First-principles data

## TiSi2(111) surface reaction Si2H6* → SiH3SiH2* + H* (C54 structure, Si-terminated slab, 10.3 at./nm² of preadsorbed Cl), slab cell with a surface area of 1.36 nm²
harmonic transition-state theory on optB88-vdW//rev-vdW-DF2 results
remark: the same calculation in rev-vdW-DF2 missed its lab check on clean surfaces' barriers; the surface itself rearranges; the layer rearranges into a lower form than its reference; an adsorbed state may be short-lived; it may split as it lands; the layer has a lower arrangement that the search missed; the barrier may be too high, as the path starts above the reactants' lowest state; counts from the reactant's rearranged layer; the top may be too high, as its layer is in a higher form than the reactant's; may include a further rebuilding of the surface
log10 of the forward rate coefficient in s⁻¹ at 200 °C: -5.4
log10 of the forward rate coefficient in s⁻¹ at 300 °C: -2.5
log10 of the forward rate coefficient in s⁻¹ at 400 °C: -0.4

## CH2CC* dissociation to CHCC* + H* at the (10-11) surface of ruthenium
harmonic transition-state theory on RPBE//rev-vdW-DF2 results
log10 of the forward rate coefficient in s⁻¹ at 200 °C: 8.2
log10 of the forward rate coefficient in s⁻¹ at 300 °C: 9.1
log10 of the forward rate coefficient in s⁻¹ at 400 °C: 9.7
log10 of the site-normalized backward rate constant in s⁻¹ at unit coverages, 300 °C: 6.7

## *SiH3 → *SiH2 + *H on Mo3Si(110) (Si-terminated)
harmonic transition-state theory on r2SCAN+rVV10//rev-vdW-DF2 results
remark: the same calculation in rev-vdW-DF2 missed its lab check on barriers
log10 of the forward rate coefficient in s⁻¹ at 200 °C: 11.4
log10 of the forward rate coefficient in s⁻¹ at 300 °C: 11.7
log10 of the forward rate coefficient in s⁻¹ at 400 °C: 12.0

## the reaction Rh(C2H4)2(acac)* → Rh(CH3C(O)CHC(CH2)O)(C2H4)2* + H* on Rh(111) precovered with 23.5 B per nm², 1.57 nm² cell, acac: acetylacetonate
harmonic transition-state theory on optB88-vdW//rev-vdW-DF2 results
remark: the same calculation in rev-vdW-DF2 missed its lab check on clean surfaces' barriers; an adsorbed state may be short-lived; the layer has a lower arrangement that the search missed; the search may have missed a lower arrangement of the layer
log10 of the forward rate coefficient in s⁻¹ at 200 °C: -0.7
log10 of the forward rate coefficient in s⁻¹ at 300 °C: 1.6
log10 of the forward rate coefficient in s⁻¹ at 400 °C: 3.2

## the reaction Mo((CH3)3CN)2(N(CH3)2)2* → Mo((CH3)3CN)2(N(CH3)2)* + N(CH3)2* on Mo(110) precovered with 1.1 (CH3)3CN per nm², 1.75 nm² cell
harmonic transition-state theory on optB88-vdW//rev-vdW-DF2 results
remark: the same calculation in rev-vdW-DF2 missed its lab check on clean surfaces' barriers; an adsorbed state may be short-lived; the barrier may be far too high, as the top wasn't joined to the reactant; no saddle, as the path falls straight to the products; may be too fast, as any rise to the separated fragments isn't counted
log10 of the forward rate coefficient in s⁻¹ at 200 °C: 10.3
log10 of the forward rate coefficient in s⁻¹ at 300 °C: 11.0
log10 of the forward rate coefficient in s⁻¹ at 400 °C: 11.4

## the reaction BO* → B* + O* on Co/Si-terminated CoSi(100)
harmonic transition-state theory on r2SCAN+rVV10//rev-vdW-DF2 results
remark: the same calculation in rev-vdW-DF2 missed its lab check on barriers; the energy of spin polarization is rev-vdW-DF2's; the slab's lower magnetic state isn't used
log10 of the forward rate coefficient in s⁻¹ at 200 °C: -4.7
log10 of the forward rate coefficient in s⁻¹ at 300 °C: -1.6
log10 of the forward rate coefficient in s⁻¹ at 400 °C: 0.5
log10 of the site-normalized backward rate constant in s⁻¹ at unit coverages, 300 °C: 10.8

## dissociation of adsorbed CH2NCH into adsorbed CH2N and adsorbed CH on the Ru/Si-terminated (110) surface of CsCl-type RuSi
harmonic transition-state theory on rev-vdW-DF2 results
remark: this method missed its lab check on barriers
log10 of the forward rate coefficient in s⁻¹ at 200 °C: 2.7
log10 of the forward rate coefficient in s⁻¹ at 300 °C: 4.4
log10 of the forward rate coefficient in s⁻¹ at 400 °C: 5.6
log10 of the site-normalized backward rate constant in s⁻¹ at unit coverages, 300 °C: 0.1

## elementary step Al(CH3)3Br* → Al(CH3)3* + Br* at the Al/Sc-terminated (111) surface of Al3Sc
harmonic transition-state theory on optB88-vdW//rev-vdW-DF2 results
remark: the same calculation in rev-vdW-DF2 missed its lab check on barriers; an adsorbate has partly split
log10 of the forward rate coefficient in s⁻¹ at 200 °C: 11.8
log10 of the forward rate coefficient in s⁻¹ at 300 °C: 11.9
log10 of the forward rate coefficient in s⁻¹ at 400 °C: 12.0

## reaction Ir(acac)3* + O* → Ir(acac)2* + CH3C(O)2CHC(CH3)O* on Ir(111), acac: acetylacetonate
harmonic transition-state theory on optB88-vdW//rev-vdW-DF2 results
remark: the same calculation in rev-vdW-DF2 missed its lab check on barriers; the path may rise further; the barrier may be far too high, as the path may not begin at the reactant's lowest pose; only an estimate, as no saddle converged
base-10 logarithm of the per-site forward rate constant in s⁻¹ at 200 °C and unit coverages: -5.5
base-10 logarithm of the per-site forward rate constant in s⁻¹ at 300 °C and unit coverages: -2.3
base-10 logarithm of the per-site forward rate constant in s⁻¹ at 400 °C and unit coverages: 0.0
log10 of the site-normalized backward rate constant in s⁻¹ at unit coverages, 300 °C: -9.4

## CH3CH2CH* dissociation to CH3CH2C* + H* at the (0001) surface of cobalt
harmonic transition-state theory on r2SCAN+rVV10//rev-vdW-DF2 results
remark: the same calculation in rev-vdW-DF2 missed its lab check on barriers
log10 of the forward rate coefficient in s⁻¹ at 200 °C: 11.5
log10 of the forward rate coefficient in s⁻¹ at 300 °C: 11.8
log10 of the forward rate coefficient in s⁻¹ at 400 °C: 12.0
log10 of the site-normalized backward rate constant in s⁻¹ at unit coverages, 300 °C: 7.1

## reaction TiCpNCl2* → TiCpNCl* + Cl* on N/Ti-terminated TiN(100)
harmonic transition-state theory on RPBE//rev-vdW-DF2 results
log10 of the forward rate coefficient in s⁻¹ at 200 °C: 3.1
log10 of the forward rate coefficient in s⁻¹ at 300 °C: 4.6
log10 of the forward rate coefficient in s⁻¹ at 400 °C: 5.7
log10 of the site-normalized backward rate constant in s⁻¹ at unit coverages, 300 °C: 6.6

## surface reaction Al(N(CH3)2)(acac)(ads) → Al(N(CH3)2)(ads) + acac(ads) on RhAl(110) with Al/Rh termination, acac: acetylacetonate
harmonic transition-state theory on RPBE//rev-vdW-DF2 results
remark: DFT didn't follow the whole path
log10 of the forward rate coefficient in s⁻¹ at 200 °C: -1.7
log10 of the forward rate coefficient in s⁻¹ at 300 °C: 0.9
log10 of the forward rate coefficient in s⁻¹ at 400 °C: 2.8
log10 of the site-normalized backward rate constant in s⁻¹ at unit coverages, 300 °C: 13.1